Calculated properties

[DD-PBE0] interstitial O in amorphous InGaZnO4 (cooled at 270 K/ps), at a site where it rests at charge 0 as a peroxide ion, with O bonded to Zn at 1.91 Å, Ga at 2.05 Å, and O bonded to Ga at 1.98 Å, Zn at 1.99 Å, Fermi level at the conduction band minimum, against ½O2 (remark: a learned potential made the glass; not checked against measurements, and a related check on crystals missed; a single hole may be bound too weakly; one site in one model): defect formation energy E^f[X^q] for q = -1 = -0.63 eV
[r²SCAN+rVV10] B2H6 adsorbed on H-terminated Si(100)-(2×1) with one H per dimer atom, coverage 0.85 per nm², intact: Bader net charge on the adsorbed molecule or its fragments = -0.01 e, vacuum level shift upon adsorption = 0.01 eV
[optB88-vdW//rev-vdW-DF2] CH3N(C)CH2CCH2* → CH3N(C)CH2CCH* + H* on Ni(111) (remark: the same calculation in rev-vdW-DF2 missed its lab check): intrinsic activation energy of the surface step, from the adsorbed reactant = 0.27 eV
[r²SCAN+rVV10] antipolar orthorhombic (Pbca) HfO2 with Ce on 18.8% of the cation sites, stress-free, one quasi-random Hf26Ce6O64 cell: average volume per cation = 34.45 Å3
[HSE06-D3(BJ)//r²SCAN+rVV10 with a CCSD(T) cluster correction] α-cristobalite SiO2(101) with 4.9 Si-H per nm², etch step (*O)3SiH + HCl(g) → (*O)2SiHCl + *OH (HCl breaking the Si-O back bond), 1.63 nm² cell (remark: not checked against measurements): binding energy of the reactant to the surface (negative if bound) = -0.25 eV, ΔE (separated reactants → product) = 0.79 eV
[PBEsol ΔSCF on r²SCAN geometries] HfZrO4 (No. 7), sulfur-for-oxygen substitution, polar orthorhombic phase, Hf and Zr in alternate (001) planes, charge +2, on the O site with 2 Hf at 2.04 to 2.13 Å and 1 Zr at 2.17 Å, atom: S with 1 O at 1.70 Å, 2 Hf at 2.40 to 2.45 Å and 2 Zr at 2.55 to 3.07 Å, part of the defect (remark: such values missed their lab check, which had only other elements): S 2p BE shift referenced to the sulfur-on-oxygen defect with charge 0 = 2.94 eV
[harmonic transition-state theory on rev-vdW-DF2] MoOCl2(ads) → MoCl2(ads) + O(ads) on hexagonal MoSi2(10-11) (Si termination) (remark: this method missed its lab check on barriers; a bond is so stretched that an adsorbate may be little more than its pieces): 300 °C reverse rate constant per site at unit coverages, log10(k/s⁻¹) = 4.7
[PBEsol at r²SCAN's lattice] baddeleyite-type HfO2, magnesium-for-hafnium substitution neighboring a nitrogen-for-oxygen substitution, charge +2, at a 3-fold site of O, C1 symmetry: length of the shortest N–O bond at the defect center = 1.318 Å
[optB88-vdW//rev-vdW-DF2] reaction Mo((CH3)3CN)2(HN(CH3)2)N* → Mo((CH3)3CN)2N* + HN(CH3)2* on Mo/N-terminated β-Mo2N(001) (remark: this method puts whole depositions too far uphill; the program warned about an electronic state): reaction energy with each species adsorbed separately = -0.72 eV
[r²SCAN on r²SCAN+rVV10 geometries] Ru(0001) (clean surface), reacted SiCl2 (split into ClSi (on Ru) and Cl (on Ru)), coverage 0.99 per nm² (remark: other products may be lower): surface work function in the presence of the adsorbate = 5.16 eV
[r²SCAN+rVV10] Ti(OiPr)4 adsorbed on β-Si3N4(0001) with 6.0 NH2 and 6.0 NH per nm², coverage 0.67 per nm², intact: shortest bond from adsorbate Ti to surface N = 2.39 Å, shortest N-H···O hydrogen bond length, from surface H to acceptor O = 2.05 Å, largest change in d(Ti–O) from the free to the adsorbed molecule = 0.058 Å, largest change in d(C–O) from the free to the adsorbed molecule = 0.014 Å
[BEEF-vdW on rev-vdW-DF2 geometries] bare Cu2O(111), ordered monolayer of the carboxylic acid C12H24O2 (R-COOH → RCOO* + H*, R = undecyl, H* on a surface anion), 4.84 molecules per nm², 3 per cell (remark: this kind of calculation missed its lab check; such changes were mostly too negative; a non-stoichiometric surface may be more stable; not every molecule is bonded to the surface; protons moved, so the layer isn't quite the equation's product; includes a rearrangement of the surface): coating-induced vacuum level shift without band bending = -1.33 eV
[transition-state theory with Eckart tunneling on PBE0-D3(BJ)//ωB97X-D3(BJ)] gas-phase protolytic ligand exchange between IrF6 and HN(CH3)2 forming Ir(N(CH3)2)F5 and HF (remark: the same calculation in ωB97M-V missed its lab check on rates; needs a change of spin, so may be far slower; strong spin-orbit coupling is left out): quartet-channel log₁₀[k_HPL/(cm³ molecule⁻¹ s⁻¹)] at 100 °C = -16.4, quartet-channel log₁₀[k_HPL/(cm³ molecule⁻¹ s⁻¹)] at 200 °C = -15.5, quartet-channel log₁₀[k_HPL/(cm³ molecule⁻¹ s⁻¹)] at 300 °C = -14.9, quartet-channel log₁₀[k_HPL/(cm³ molecule⁻¹ s⁻¹)] at 400 °C = -14.5
[B2GP-PLYP-D3(BJ)//ωB97X-D3(BJ)] Ni(CO)2(PF3)⁻ + CO⁺ ion-pair channel of gas-phase Ni(CO)3(PF3) under electron impact (remark: not checked against measurements): thermodynamic threshold energy at 0 K = 14.48 eV
[rev-vdW-DF2] reaction Ru(Me-amd)* → Ru* + Me-amd* on Ru/Si-terminated CsCl-type RuSi(110), Me-amd: N,N'-dimethylacetamidinate (remark: this method puts whole depositions too far uphill): reaction energy with each species adsorbed separately = 0.27 eV
[B2GP-PLYP-D3(BJ)//ωB97X-D3(BJ)] gas-phase dissociative ionization e⁻ + Rh(MeCp)(cod) → Rh(MeCp) + cod⁺ + 2 e⁻, cod: 1,5-cyclooctadiene (remark: not checked against measurements): thermodynamic threshold energy at 0 K = 12.80 eV
[PBE0-D3(BJ)] gaseous NbBr4: electric dipole moment = 0.00 D, energy of the highest occupied molecular orbital = -6.22 eV, computed E_LUMO − E_HOMO = 2.40 eV, E_ZPE = 9.0 kJ/mol, S° at T = 298 K = 413 J/(mol K), harmonic wavenumber of the strongest infrared band = 330 cm^-1
[ωB97M-V//ωB97X-D3(BJ)] F-atom loss on electron ionization of gaseous RuF(NH2) (products: Ru(NH2)⁺ + F + 2 e⁻) (remark: not checked against measurements): thermodynamic threshold energy at 0 K = 12.24 eV
[r²SCAN] near-interfacial V_O in an amorphous Al2O3/SiO2 bilayer, both layers amorphous, 0.1 Å into the amorphous SiO2 from interface 2, at a site bonded to 1 Al + 1 Si, Fermi level at the VBM of amorphous Al2O3, against O2 molecules (remark: one site in one model; includes a wider rearrangement of the stack; not checked against measurements): E^f (q = +1) = 4.85 eV
[r²SCAN+rVV10] amorphous Al2O3 with 7.2 F atoms/nm², Cl atom (bonded to Ti, and to Al of the surface; Cl-Ti 2.66 Å, Cl-surface Al 2.30 Å) of intact adsorbed TiCl4, coverage 0.90 per nm² (remark: one small patch, and a learned potential made the glass; the surface is metastable, as it has a lower form; partly dissociated, with a bond stretched by over 18%; a bond of the surface opens): height above the topmost non-hydrogen atom of the adsorbate-free surface = -1.1 Å
[HSE06 on r²SCAN geometries] amorphous indium gallium zinc oxide with an atomic ratio of In:Ga:Zn = 4:2:3, In atom (bonded to 6 O at 2.03 to 2.37 Å), defect-free, quenched sample 1 (remark: such values missed their lab check, which had only other elements; a learned potential made the glass): QCC C_Q for In-115 = -323 MHz
[r²SCAN] one added water molecule (whole or as two hydroxyls) in amorphous In-Ga-Zn oxide (In:Ga:Zn = 5:1:3), at a site beside a void where it rests at charge 0 as two hydroxyls, with O bonded to In at 2.11 Å, Zn at 2.12 Å, In at 2.28 Å, and O bonded to Zn at 2.13 Å, In at 2.28 Å, Zn at 2.37 Å, Zn at 2.50 Å (remark: a learned potential made the glass; not checked against measurements, and a related check on crystals missed; one site in one model): E_2OH − E_molecule = -0.96 eV
[PBEsol + Landauer transport] Ta at the Σ5 (210)[001] symmetric tilt grain boundary of Cu (fcc), substituting for Cu, 7.0 solute atoms per nm² (remark: the same calculation in r2SCAN missed its lab check on pure metals' clean boundaries; may not be converged): Δγ_GB (specific resistance change from the clean GB) = 0.805 fΩ m², areal resistance = 0.944 fΩ m², R̄ = 52.2 %, Landauer conductance divided by cross-sectional area = 0.5537 ×10¹⁵ S/m²
[r²SCAN+rVV10] one Sn atom on free-standing monolayer 1H-MoSe2 with two neighbouring empty Se columns, at the transition state for passing through: out-of-plane distance from the centre plane of the sheet = 1.64 Å, Bader charge of Sn = 0.22 e, atomic moment of tin by Hirshfeld analysis = 0.00 Bohr magnetons, M_tot = 0 Bohr magnetons, minimum Sn–Mo separation = 2.65 Å, deformation energy of the sheet = 2.12 eV